- elementary step H2O* → OH* + H* on CH2CHCH2-covered Ru(0001) with 2.9 preadsorbed CH2CHCH2 per nm², 1.02 nm² cell: rev-vdW-DF2 (remark: this method missed its lab check on clean surfaces' barriers) activation barrier from the adsorbed reactant 0.59 eV, reverse activation barrier from the separately adsorbed products 1.18 eV